First-principles data

formula	case	theory	remark	result
gas-phase dissociation AsMe2(NEtMe) → AsMe(NEtMe) + CH3	-	ωB97M-V//ωB97X-D3(BJ)	not checked against measurements	dissociation energy at 0 K 2.61 eV
gaseous Co(OH)2	name: dihydroxocobalt	binary-encounter-Bethe (BEB) theory on Hartree-Fock orbitals with an ωB97M-V threshold	not checked against measurements	electron-impact total ionization cross section (TICS) at 10 eV 0.00270 Å²; electron-impact total ionization cross section (TICS) at 12 eV 0.0499 Å²